Computed values

## triclinic C<sub>3</sub>H<sub>9</sub>Cl<sub>2</sub>N<sub>5</sub> [P-1]
r2SCAN + SOC results
VB spin splitting: 0.00 meV
coefficient α of the SOC-induced valence-band spin splitting: 0.00 eV Å
spin splitting of the conduction band: 0.00 meV
conduction-band spin-splitting constant α: 0.00 eV Å

## monoclinic Br<sub>12</sub>Ca<sub>5</sub>Pb [C2/m]
r2SCAN + SOC results
VB spin splitting: 0.00 meV
coefficient α of the SOC-induced valence-band spin splitting: 0.00 eV Å
spin splitting of the conduction band: 0.00 meV
conduction-band spin-splitting constant α: 0.00 eV Å

## monoclinic C<sub>2</sub>H<sub>3</sub>ClCu<sub>2</sub>N<sub>4</sub>S [C2/c]
r2SCAN + SOC results
VB spin splitting: 0.00 meV
coefficient α of the SOC-induced valence-band spin splitting: 0.00 eV Å
spin splitting of the conduction band: 0.00 meV
conduction-band spin-splitting constant α: 0.00 eV Å

## cubic C<sub>6</sub>CoCs<sub>2</sub>LiN<sub>6</sub> [Fm-3m]
r2SCAN + SOC results
VB spin splitting: 0.00 meV
coefficient α of the SOC-induced valence-band spin splitting: 0.00 eV Å
spin splitting of the conduction band: 0.00 meV
conduction-band spin-splitting constant α: 0.00 eV Å